First-principles data

## C at the fcc Cu Σ13 (320)[001] symmetric tilt boundary, solute concentration at the boundary of 1 atom/0.69 nm²
r2SCAN results
remark: not checked against measurements
free-surface segregation energy from an interstitial site in bulk Cu (negative if bound) (solute left where the cleavage finds it): -0.71 eV

## O at the Cu(111)/Ta-terminated rock-salt TaN(111) coincidence interface, solute coverage 1 atom per 0.72 nm², 13:9 coincidence cell, 13.9° rotation, TaN strained -2.3% and -2.3%
r2SCAN results
remark: not checked against measurements; an idealized interface, with no sites tried inside the TaN; the partner has distorted; the conductor would break within itself first
free-surface segregation energy from an interstitial site in bulk Cu (negative if bound) (solute on the TaN fracture surface): -5.70 eV

## O at the coincidence interface of Cu(111) with bcc Ta(110), one solute atom per 0.78 nm², matched at 14:10 surface cells, rotated by 10.2°, Ta strained by 3.1% and -2.7%
r2SCAN results
remark: not checked against measurements; an idealized interface, with no sites tried inside the Ta; the conductor would break within itself first
free-surface segregation energy from an interstitial site in bulk Cu (negative if bound) (solute on the Ta fracture surface): -5.20 eV

## H at the Cu(111)/Ru(0001) coincidence interface, areal solute density 1/0.72 nm⁻², commensurate 13:12 surface cells, θ = 16.1°, ε(Ru) = -2.7%, -2.7%
r2SCAN results
remark: not checked against measurements; an idealized interface, with no sites tried inside the Ru; the conductor would break within itself first
free-surface segregation energy from an interstitial site in bulk Cu (negative if bound) (solute on the Ru fracture surface): -1.03 eV